DFT results

formula & space group & system & functional & mean nitrogen binding energy at interstitial sites [eV] & volume expansion upon N insertion [%] & ΔE vs. competing phases (N-filled host) [meV atom⁻¹] & absolute value of the volume change per inserted nitrogen atom [Å^3] \\
\hline
Fe2Ni3 & I4/mmm & element: N & r2SCAN & -0.35 & 25.7 & 160 & 7.08 \\